Computed values

Formula  Space group  System  Theory  Remark  Heat of formation [eV atom⁻¹]
CoNiAl2  P2/m  -  DFT-PBE  -  -0.62
CuPt-ordered AsGa2P  R3m  -  MACE-MPA-0 (machine-learned potential)  -  -0.39
AlGa3N4  Pmm2  -  DFT (LDA)  -  -0.61
FHfN2Sc  P-6m2  -  DFT-PBE  -  -1.60
AlGaNP  Pmc2_1  -  SevenNet-l3i5 (machine-learned potential)  -  -0.54
CoIrO6Sr2  I4/m  -  DFT (LDA)  doubtful: it includes the strain energy of another functional's geometry  -2.01
TaVO5  Pm  -  DFT-PBEsol  doubtful: it includes the strain energy of another functional's geometry  -2.47
Bi2W3Zr3  R32  -  optB86b-vdW  doubtful: it includes the strain energy of another functional's geometry  0.26
CIn2N  R-3m  -  DFT-PBE  -  0.92
HfSn2SiO8  C2/m  -  vdW-DF-C09  doubtful: it includes the strain energy of another functional's geometry  -2.44
Ga6N5P  P3m1  -  DFT-r2SCAN  -  -0.47
Ge2HfN4  Pm  -  DFT-PBEsol  doubtful  -0.60
NbP2Ta  Pc  Pc configuration, 38% heteroatomic pairs  LAK  doubtful: it includes the strain energy of another functional's geometry  -0.98
Co8NbTi3  R3m  -  DFT-r2SCAN  doubtful: it includes the strain energy of another functional's geometry  -0.11
In2N5Sc2Y  R-3m  -  DFT-r2SCAN  -  -1.21
Na2Se4SiZn  P-3m1  -  DFT (LDA)  doubtful: it includes the strain energy of another functional's geometry  -0.36